| formula | symmetry | case | method | remark | result |
|---|---|---|---|---|---|
| Rb6BaBi4Zr4O18 | P2/m | - | r2SCAN | - | computed band-gap energy 3.21 eV |
| orthorhombic Ta2NiRhBe2 | Cmcm | (111) face, spin-unpolarized | r2SCAN | - | surface energy per unit area 2.64 J/m^2 |
| rhombohedral tungsten sulfide selenide | R3m | - | r2SCAN | - | density ρ 8.03 g/cc; energy above the convex hull of competing phases 9 meV/atom; E_coh per atom 5.23 eV atom⁻¹ |
| trigonal KNa11Rh6F36 | P3 | - | HSE06 | - | computed band-gap energy 2.31 eV |
| monoclinic MnCr3O6 | P21 | - | r2SCAN | - | atomic volume 9.7 Å3/atom |
| tetragonal Nb5S4 | I4/m | (110) face | r2SCAN | - | work function 3.48 eV |
| Na2Zn3O2Se2 | C2/c | (110) surface | r2SCAN | - | ionisation energy 4.54 eV |
| orthorhombic ordered Mg0.5Zn0.5O | Cmmm | - | r²SCAN+rVV10 | - | electron density-of-states effective mass 0.31 m0; hole density-of-states effective mass 6.04 m0; minimum interband spacing to the next-higher band over near-edge electron states 3.90 eV; electron effective mass in the lightest direction 0.30 m0; electron effective mass in the heaviest direction 0.35 m0; absolute CBM offset between spin channels 0.00 eV |
| TaMoB2 | P21/m | (21-1) surface | r2SCAN | on (21−1), next to Ta | dissociative adsorption barrier of gas-phase N2 (r2SCAN) 0.28 eV |
| monoclinic K3Na2Ag3Sn4O12 | C2/m | - | r2SCAN | - | formation energy -1.56 eV atom⁻¹ |
| monoclinic In4Ga2O9 | C2/m | (100) face | r2SCAN | - | surface energy per unit area 0.63 J/m^2 |
| monoclinic Rb2Zn2O3 | P21/m | - | HSE06 | - | computed band-gap energy 2.95 eV |
| tetragonal Ti2CuAuSi2 | P-4m2 | (001) face | r2SCAN | - | surface energy per unit area 1.63 J/m^2 |
| trigonal Ba2YO3 | P-3m1 | - | r²SCAN+rVV10 | - | density ρ 6.39 g/cc; energy above the convex hull of competing phases 91 meV/atom; E_coh per atom 5.87 eV atom⁻¹; DOS at the Fermi level 0.24 per eV per atom |
| orthorhombic V4Ni2Pt3 | Immm | neutral point defect Va_Ni, Ni-rich limit | r2SCAN | - | formation energy 1.97 eV |
| monoclinic Fe4CoP4 | Cm | - | r2SCAN | - | atomic volume 12.7 Å3/atom |